compound  symmetry  method  result
Cl1 Lu1 O4 W1  C2/m  r2SCAN  cohesive energy with spin-orbit coupling 6.27 eV/atom
La3 Rh1 Sb1  Pnma  r2SCAN+rVV10  electrons per atom (filled shells, Sb 5s) 1.5; band centre from the Fermi level (filled shells, Sb 5s) -9.36 eV; electrons per atom (filled shells, Sb 5p) 3.7; band centre from the Fermi level (filled shells, Sb 5p) -2.60 eV
Ge2 O8 Pa1 Sm1  I-4m2  r2SCAN shifted to the HSE06 gap  refractive index at 589 nm (across c) 1.94; refractive index at 589 nm (along c) 2.03
C4H8CdO6  P21/c  r2SCAN+rVV10  field gradient Vzz (Cd) 7.83 ×10²¹ V/m²; field gradient's asymmetry (Cd) 0.65
KNaV4O9·2H2O  C2/c  r2SCAN+U  energy above hull 13 meV/atom; density 2.77 g/cm³
Ga6 Rh1 Ti5  Immm  r2SCAN  colour CIELAB (L*) 77; colour CIELAB (a*) 0.00; colour CIELAB (b*) 5; colour CIELAB (C*) 5
TiTaCAs  P-3m1  r2SCAN  field gradient Vzz (Ti) 0.56 ×10²¹ V/m²; field gradient's asymmetry (Ti) 0.00; quadrupole coupling size (Ti) 3.34 MHz; highest NQR line (Ti) 0.715 MHz; field gradient Vzz (Ta) -2.37 ×10²¹ V/m²; field gradient's asymmetry (Ta) 0.00
Cr2 I1 O4 P1  P21/c  r2SCAN+U  volume 15.4 Å³/atom
Ir1 Ni4 Sc1  F-43m  r2SCAN  permittivity at 633 nm (ε1) -6.6; permittivity at 633 nm (ε2) 24
Li2BiPaO6  R-3  r2SCAN + SOC  valence spin splitting 0.00 meV; valence spin splitting coefficient α 0.00 eV Å; conduction spin splitting 0.00 meV; conduction spin splitting coefficient α 0.00 eV Å
Br8 Na2 Pb1 U1  P2/m  r2SCAN+U  energy above hull 37 meV/atom; density 4.49 g/cm³
Br2 Ca2 Cu1 O2  I4/mmm  r2SCAN+rVV10  bulk modulus 45 GPa